DFT results

Within HSE06 on r2SCAN geometries, the nearest metal to an H on metal at an O vacancy holding one H (charge +1) in amorphous InGaZnO4 of low density (4.75 g/cm³) (remark: such values missed their lab check; a learned potential made the glass; some sites include a lasting rearrangement of the glass) is found to have an absolute ⁷¹Ga C_Q (mean of 12 sites where that metal is Ga) of 17.3 MHz, a min abs(C_Q) of ⁷¹Ga for 12 sites with Ga as that atom of 8.3 MHz, an upper end of the range of unsigned ⁷¹Ga quadrupole couplings C_Q at 12 such gallium sites of 23.0 MHz and a standard deviation (1σ) of the magnitude of the ⁷¹Ga quadrupolar coupling constant C_Q over 12 sites where that atom is Ga of 4.4 MHz.